Calculated properties

PBEsol gives Fe5 Ga1 Ge1 Mn1 (Amm2) ([010] axis strained uniaxially by +1.5%) a maximum distance from Fe to its first-shell neighbors of 2.672 Å and a mean strain normal to the load axis of -0.487 %.

r2SCAN+SOC predicts that Y2W (I4/mmm) (at 4 GPa) has a density of states within about 0.2 eV of the Fermi energy of 1.253 states/eV per atom and a mean carrier speed at the Fermi energy of 3.382 10⁵ m/s.